First-principles data

## SrPdP (11-20) surface (space group P63/mmc), 6.1 Å film
hybrid DFT (HSE06) results
work function: 3.1 eV